DFT results

Nb2B (niobium boride) (space group Pnnm, orthorhombic) | PBEsol+DMFT | maximum long-time d-shell magnetic moment in the paramagnetic phase: 0.098 μ_B | largest instantaneous d-shell moment m_inst: 1.714 μ_B | QP mass enhancement: 1.105
Cu2CoGeS4 (space group I-42m, tetragonal), substitutional Cd impurity at the Cu site (Cd(Cu)), 1 in 8 | PBEsol+DMFT (remark: not the ground state) | maximum long-time d-shell magnetic moment in the paramagnetic phase: 2.785 μ_B | largest instantaneous d-shell moment m_inst: 2.841 μ_B
chalcopyrite ZnSiP2 (space group I-42d), Rh substituting for Si, 12.5% Rh | PBEsol+DMFT | maximum long-time d-shell magnetic moment in the paramagnetic phase: 0.119 μ_B | largest instantaneous d-shell moment m_inst: 1.161 μ_B
Al-Ni-Pt compound Al9NiPt5 (space group R3, rhombohedral) | PBEsol+DMFT | maximum long-time d-shell magnetic moment in the paramagnetic phase: 0.000 μ_B | largest instantaneous d-shell moment m_inst: 0.946 μ_B | QP mass enhancement: 1.018